Calculated properties

formula, space group, method, result
cubic lead titanate, -, B3LYP, theoretical band gap 3.11 eV
ScInN2, #123, PET-MAD-S 1.6 (machine-learned potential), volume 12.0 Å³ per atom